Computed values

With TASK, we obtain for a (100) thin film of ordered Cd0.5Hg0.5S (about 10 Å thick ({110} on the underlying cubic axes)) a CBM depth below vacuum of 4.03 eV.